{"formula": "tetragonal K5PtAgO2", "sg": "P4/mmm, tetragonal", "xc": "HSE", "computed direct gap Eg,dir [eV]": 0.775}
{"formula": "monoclinic Ca2BiNbO6", "sg": "C2/m, monoclinic", "case": "-3% strain along [010], no Poisson relaxation", "xc": "GLLB-SC", "computed direct gap Eg,dir [eV]": 3.718}